compound; case; method; remark; C_Q(¹⁷O) [MHz]
a-Ga-Zn-O (cation ratio Ga:Zn = 1:1); "O atom (bonded to 2 Ga and 2 Zn; 3.82 Å from the defect) at interstitial H (charge +1; as a hydroxyl; nearest metals Ga at 2.4 Å, Zn at 2.6 Å, Ga at 2.7 Å, Zn at 2.9 Å and Ga at 3.1 Å)"; HSE06 on r²SCAN geometries; "such values missed their lab check; a learned potential made the glass"; 2.76
a-Ga-Zn-O (cation ratio Ga:Zn = 5:1); "O atom (bonded to 3 Ga; 2.67 Å from the defect) at an O vacancy holding one H (charge -1; as H on metal; the missing O was bonded to 2 Ga and 1 Zn; nearest metals Ga at 1.4 Å, Ga at 1.8 Å, Zn at 2.8 Å, Ga at 3.2 Å and Ga at 3.3 Å)"; HSE06 on r²SCAN geometries; "such values missed their lab check; a learned potential made the glass; metals trap two of the electrons"; 5.98